DFT results

Fm-3m LiH(100) on F-43m CdTe(100) was studied in r²SCAN+rVV10, where its work of separation equals 0.371 J/m², its shortest distance across the interface equals 1.98 Å and its interfacial dipole energy equals -1.12 eV.
Within r²SCAN+rVV10, Im-3m W(100) on Pa-3 PdAs2(100) is found to have a work of separation of 3.89 J/m², a shortest distance across the interface of 2.52 Å and a ΔΦ (W relative to PdAs2) of -0.508 eV.
Within r²SCAN+rVV10, the SrTiO3(100) [Pm-3m]/CuAlTe2(001) [I-42d] interface is found to have a work of separation of 0.304 J/m², a shortest distance across the interface of 2.88 Å and an interfacial dipole energy of -1.26 eV.
the TiN(100) [Fm-3m]/NdHg(100) [Pm-3m] interface was studied in r²SCAN+rVV10, where its work of separation equals 1.77 J/m², its shortest distance across the interface equals 2.49 Å and its ΔΦ (TiN relative to NdHg) equals -0.379 eV.
Within r²SCAN+rVV10, Pm-3m YZn(100) on Pnma CaTiO3(010) (remark: this method failed a lab check: work of separation) is found to have a work of separation of 2.56 J/m².
Within r²SCAN+rVV10, the Al2O3(11-23) [R-3c]/MnS(100) [Fm-3m] interface, fit 2 is found to have a work of separation of 1.34 J/m², a shortest distance across the interface of 2.11 Å and an interfacial dipole energy of -0.957 eV.
the MoC(11-20) [P-6m2]/SnO2(101) [P42/mnm] interface, fit 2 was studied in r²SCAN+rVV10 (remark: this method failed a lab check: work of separation), where its work of separation equals 2.67 J/m².
Within r²SCAN+rVV10, the ZrN(100) [Fm-3m]/NiB(010) [Cmcm] interface, fit 4 is found to have a work of separation of 2.62 J/m², a shortest distance across the interface of 2.56 Å and a ΔΦ (ZrN relative to NiB) of -3.05 eV.
Within r²SCAN+rVV10, the SmSF(001) [P4/nmm]/InAs(100) [F-43m] interface is found to have a work of separation of 0.315 J/m², a shortest distance across the interface of 2.88 Å and an interfacial dipole energy of 0.228 eV.
Within r²SCAN+rVV10, I41/amd TaBO4(100) on C2/m MnPS3(001) is found to have a work of separation of 0.333 J/m², a shortest distance across the interface of 3.08 Å and an interfacial dipole energy of -0.0963 eV.
Within r²SCAN+rVV10, the RuAl(110) [Pm-3m]/KI(100) [Fm-3m] interface (remark: this method failed a lab check: work of separation) is found to have a work of separation of 0.561 J/m².
Within r²SCAN+rVV10, the W(110) [Im-3m]/Ti2Se(010) [Pnnm] interface is found to have a work of separation of 4.04 J/m², a shortest distance across the interface of 2.49 Å and a ΔΦ (W relative to Ti2Se) of 1.20 eV.